First-principles data

We ran r²SCAN on Ba3Ti2ZrO9 (Cmmm) (-0.8% biaxial strain in the (001) plane) and found that its lattice constant a is 5.695 Å, its lattice constant b is 17.08 Å, its lattice constant c is 4.111 Å, its density is 6.171 g/cm³, its mean distance to the nearest neighbour is 2.150 Å and its shortest distance from Ti to its first shell of neighbours is 1.948 Å.
We ran PBEsol on TiTaAl4 (Amm2, orthorhombic) (-2% uniaxial strain along [010]) and found that its volume is 16 Å³/atom.